At the PBE+D3(BJ) level, NaCl-type SSr (ε_biax = +1.5% in the (001) plane, all other strains zero) (remark: doubtful) shows a mean electron effective mass of 0.43 electron masses.
At the SCAN level, ordered Zr0.5Hf0.5O2 (I41/a, #88) (with the lattice vectors of ZrGeO4) shows a mean electron effective mass of 1.06 electron masses.